Calculated properties

rev-vdW-DF2 predicts that a freestanding sheet of Ge2SeTe (-2% uniaxial strain in its plane, at right angles to a shortest lattice vector) has a hole mass (harmonic mean over directions) of 0.113 m_e, an energy relative to the unstrained cell of 1.274 meV/atom and a uniaxial stress, positive in tension of -0.997 N/m.